Simulation summary

formula, space group, case, theory, remark, result
diamond cubic Si, Fd-3m, "Au on Si's site next to S on Si's site, charge +1, spin 1, about C3v symmetry", PBEsol on HSE06 geometries, the ground state is unsure, spin population summed over all Au atoms 0.32 electrons; spin population summed over all S atoms 0.02 electrons; spin population summed over all Si atoms 1.66 electrons
beta-silicon carbide, -, "Au substituting for Si, 3C, charge state +2, S = 1/2, approx. C_3v symmetry", HSE06, -, spin population summed over all Au atoms 0.17 electrons; spin population summed over all C atoms 0.76 electrons; spin population summed over all Si atoms 0.07 electrons